Simulation summary

## monoclinic In₆Te₂S (space group C2/m, #12)
PET-OMat-S (machine-learned potential) results
frequency of the lowest Γ-point optical mode (negative values denote imaginary frequencies): 19.29 cm⁻¹

## rhombohedral Sn₂MgP₂ (space group R3̄m, #166)
DFT (PBEsol) results
frequency of the lowest Γ-point optical mode (negative values denote imaginary frequencies): 75.04 cm⁻¹